Simulation summary

LaCuN (lanthanum copper nitride) (P4/nmm, tetragonal); PET-MAD-S 1.6 (machine-learned potential); volume: 16.9 Å³/atom
BaAgBiTe3 (barium silver bismuth telluride) (P2_1/m, monoclinic); PET-MAD-S 1.6 (machine-learned potential); volume: 34.9 Å³/atom
Sm2Rh6BC (Fm-3m, cubic); PBEsol+U; volume: 14.6 Å³/atom
CdZn5S4Se2 (P3m1, trigonal); DFT-PBEsol; volume: 21.1 Å³/atom
Ge3N4 (P31c, trigonal), +2.4% biaxial strain in the (11-20) plane; DFT-PBEsol; volume: 12.8 Å³/atom
Re3N (rhenium nitride) (P-6m2, hexagonal); HISS; volume: 11.9 Å³/atom
BaHfF6 (R-3m); DFT-PBEsol; volume: 15.2 Å³/atom
Au5Si (gold silicide) (P-62m, hexagonal); SevenNet-l3i5 (machine-learned potential) (remark: doubtful: it relaxed to a cell whose proportions differ from the given one's by over 8%); volume: 18.0 Å³/atom